formula  functional  separation work [J/m²]  shortest interatomic distance across the interface [Å]  dipole potential step across the interface [eV]
La2SiO5(100) (P21/c)/OsP2(010) (Pnnm) junction  r²SCAN+rVV10  0.882  1.64  -2.87
C2/c Y2MoO6(010) on C2/c BiVO4(010)  r²SCAN+rVV10  1.90  2.14  -0.382